r2SCAN+U run on BiZnVO5 (P21/c, no. 14) finished: bulk elastic modulus = 73 GPa
r2SCAN+U+rVV10 run on La3VO6 (Cmc21, no. 36) finished: bulk elastic modulus = 125 GPa
DFT (r2SCAN) run on Y3In (Pm-3m, no. 221) finished: bulk elastic modulus = 49 GPa
r2SCAN+rVV10 run on HfSnO4 (P2/c, no. 13) finished: bulk elastic modulus = 199 GPa
DFT (r2SCAN) run on Mg5Tc2 (I4/mmm, no. 139) finished: bulk elastic modulus = 60 GPa
DFT (r2SCAN) run on Pd5PbP (P4/mmm) finished: bulk elastic modulus = 154 GPa
r2SCAN+U run on kutnahorite (CaMn(CO3)2) finished: bulk elastic modulus = 96 GPa
r2SCAN+rVV10 run on K2PtC2 (P-3m1) finished: bulk elastic modulus = 46 GPa